Compound & Symmetry & Case & measured & Method & Remark & Result \\
\hline
ZrCuSi2 & P4/nmm & neutral zirconium self-interstitial, supercell of 32 atoms & - & GGA-PBE & - & density of states within about 0.4 eV of the Fermi level 0.276 states/eV per atom \\
ordered Sn0.5Ge2Si0.5N4 & C2/m & - & - & GGA-PBEsol & - & lattice constant a 10.13 Å; lattice constant b 5.840 Å; lattice constant c 5.895 Å; β of the conventional cell 125.0 ° \\
LaFeSi & P4/nmm & nickel on the iron site, 1-in-8 replacement & - & GGA-PBE & - & lattice constant a 4.066 Å; lattice constant c 7.289 Å; mean distance from the doped site to its 4 nearest neighbours 2.377 Å; change in volume per atom -0.062 % \\
(100) GaAl2Sb3 surface & Imm2 & 4.4-Å-thick slab & - & GGA-PBEsol & - & ionization energy 5.05 eV \\
zirconia (ZrO2) & P42/nmc & (100) slab, 9.0-Å-thick slab & ZrO2 (phase not stated): electron affinity 2.5 eV & GGA-PBEsol & - & electron affinity 2.13 eV \\
wurtzite MgO & P63mc & (11-20) surface, 8.3 Å film & bulk MgO (rock-salt, Fm-3m): band gap 7.8 eV (approximate) & r2SCAN+D4 & - & calculated band gap 3.73 eV \\
ordered Ga0.4Al0.6Sb & Cm & - & - & GGA-PBEsol & - & calculated widest gap near the Fermi level 0.557 eV; calculated gap between filled and empty levels 0.557 eV \\
Cu & Fm-3m & Al substituting for Cu, 1 in 27 & - & GGA-PBE & doubtful & substitution energy -0.62 eV \\
VNiF & R3m & (11-20) surface, 6.6 Å film & - & revPBE & - & work function 3.76 eV \\
ordered Ge0.25Sn0.75O2 & P2/m & neutral tin on the germanium site, supercell of 48 atoms & - & GGA-PBEsol & - & mean outward shift of the defect site's first shell of neighbours 0.120 Å; largest shift of a host atom 0.126 Å \\
Cu2Sb-type manganese aluminum germanide & - & - & ordered moment 1.7 μB (Cu2Sb type, for Mn, M(I) site) & LDA & - & density of states within about 0.2 eV of the Fermi level 0.630 states/eV per atom; spin polarisation near the Fermi level -23.46 %; largest spin moment on one atom 2.092 μB \\
Heusler Co2MnGa & Fm-3m & neutral gallium on the cobalt site, 32-site supercell, all Δμ = 0 relative to the elemental phases & - & GGA-PBE & - & formation energy 0.87 eV \\
Sr2TiMnO6 & Fm-3m & fluorine on the oxygen site, 1-in-24 replacement & - & LDA & not the ground state & net spin moment of the cell 11 μB; largest spin moment on one atom 2.387 μB \\
ordered Ge0.5Si0.5O2 & C2 & gallium on the silicon site, 1-in-6 replacement & - & r²SCAN & - & net spin moment of the cell 1 μB; largest spin moment on one atom 0.189 μB \\
TiVSi4 & F222 & (110) surface, 8.1 Å film & - & GGA-PBEsol & doubtful: it includes the strain energy of another functional's geometry & surface energy 2.59 J/m² \\
(110) beta-cristobalite silica surface & I-42d & 10.6-Å-thick slab & bulk SiO2 (phase not stated): band gap 9.0 eV (indirect) & r²SCAN & - & calculated band gap 4.37 eV \\